Calculated properties

crystal & system & functional & Ru Bader charge (ground state) [e] & Bader charge of Ru with the core hole (hole charge included) [e] \\
\hline
Ru(0001), with a full layer of H in fcc hollows & surface Ru atom (bonded to H and 12 Ru; 2.1 Å below the adsorbate-free surface's top heavy atom; one of 3 alike) beside adsorbed atomic Cl, coverage 0.99 per nm² & r2SCAN on r2SCAN+rVV10 geometries & 0.06 & -0.25 \\